We ran r2SCAN on CuZn4P3 [Cm] and found that its computed VBM–CBM gap is 0.00 eV.
We ran r2SCAN on RbHgF3 [P2_1/m] and found that its computed VBM–CBM gap is 2.83 eV.